Simulation summary

## Mo2 cluster on W(110), most favorable adsorption geometry found, cluster unreacted with the surface
DFT (PBEsol) results
remark: the same calculation in r2SCAN+rVV10 missed its lab check
binding energy per atom against isolated adatoms (positive if bound): 0.15 eV
energy to detach one atom as an isolated adatom: 0.29 eV
energy per atom relative to the bulk metal: 0.76 eV
binding energy per atom against free atoms (positive if bound): 6.36 eV

## a 5-atom Ru cluster on bare CoSi2(111), ending in a Si-Co-Si trilayer, lowest form found, unreacted with the surface
r2SCAN+rVV10 results
remark: this method missed its lab check; the flat form isn't level
binding energy per atom against isolated adatoms (positive if bound): -0.65 eV
energy to detach one atom as an isolated adatom: -1.65 eV
energy per atom relative to the bulk metal: 0.38 eV
binding energy per atom against free atoms (positive if bound): 6.29 eV

## Ta2 cluster on Ti(0001), most favorable adsorption geometry found, cluster unreacted with the surface
r2SCAN+rVV10 results
remark: this method missed its lab check; the slab's magnetism may be an artefact
binding energy per atom against isolated adatoms (positive if bound): 0.43 eV
energy to detach one atom as an isolated adatom: 0.86 eV
energy per atom relative to the bulk metal: 1.93 eV
binding energy per atom against free atoms (positive if bound): 6.38 eV

## 2-atom Rh cluster on TiN(111), with a full layer of O in the places of the next N, and H on one O in three, most favorable adsorption geometry found, cluster unreacted with the surface
RPBE results
remark: the same calculation in r2SCAN+rVV10 missed its lab check; rests on an intact structure that is metastable against reacting with the surface; an idealized termination
binding energy per atom against isolated adatoms (positive if bound): 0.61 eV
energy to detach one atom as an isolated adatom: 1.21 eV
energy per atom relative to the bulk metal: 3.27 eV
binding energy per atom against free atoms (positive if bound): 1.71 eV